Calculated properties

crystal  space group  case  method  remark  electron work function [eV]
TaSi2C3(1 1 0) surface  #36  film 9.8 angstroms in thickness  HSE06  -  3.38
Hf3ZrIn3(0001) surface  #176  film 7.5 angstroms in thickness  HISS  -  4.23
fluorite PaO2(1 1 0) surface  -  film 9.5 angstroms in thickness  MS-PBEl  -  1.91
MgAu4CuAl2(10-10) surface  #166  film 3.9 angstroms in thickness  vdW-DF-cx  -  4.05
Sr5Mg  -  (10-10) film, ~12 Å thick ({11-20} of the parent hexagonal lattice), outermost Sr replaced by Ca  PBEsol  -  2.62
Sc3Ru2Al(1 0 1) surface  #123  film 6.1 angstroms in thickness  HISS  -  3.63
Ti5Co6Cu  Immm  (001) surface, 18.1 Å film  BEEF-vdW  -  4.54
MgAl2B6  -  (10-10) film, about 14 Å thick ({11-20} on the underlying hexagonal axes), with Sn for the outermost Al  r2SCAN  doubtful  3.83
Ta6Mo  -  (10-11) film, around 8 Å thick, {653} surface in the parent cubic setting, substitutional Hf on the outermost Ta sites  HSE06  -  3.59
Cu3Al4(11-20) surface  #160  film 4.1 angstroms in thickness  LDA  doubtful: the cells may differ in a second way, such as a distortion that only some of them made, so their differences needn't come from the stated change  4.60
MnFeHfSi2(1 0 0) surface  #119  film 5.5 angstroms in thickness  PBEsol  -  4.48
Fe4PtNi(1 1 0) surface  #47  film 4.2 angstroms in thickness  r2SCAN  doubtful  4.64